{"formula": "CaMnSSe", "sg": "R3m", "xc": "PET-OMat-S (machine-learned potential)", "remark": "not the ground state", "formation energy [eV atom⁻¹]": -1.23}
{"formula": "Li2BiVO6", "sg": "R3", "xc": "DFT-PBEsol", "formation energy [eV atom⁻¹]": -1.79}